PBEsol+DMFT at 600 K with a fixed double counting, paramagnetic gives Ni3Ir13 [Amm2] a gap in the paramagnetic DMFT spectral function of 0.0 eV, a DMFT mass enhancement of 1.16, a coefficient of the T-linear electronic heat capacity per formula unit in DMFT of 46.7 mJ/(mol K²), a maximum root-mean-square z component of the instantaneous local moment in DMFT of 1.09 μ_B and a largest long-lived local moment along one axis in paramagnetic DMFT of 0.22 μ_B.
r2SCAN+DMFT at 600 K with a fixed double counting, paramagnetic predicts that rhombohedral Y2Fe17 [R-3m, rhombohedral] has a gap in the paramagnetic DMFT spectral function of 0.0 eV, a maximum root-mean-square z component of the instantaneous local moment in DMFT of 2.35 μ_B and a largest long-lived local moment along one axis in paramagnetic DMFT of 1.67 μ_B.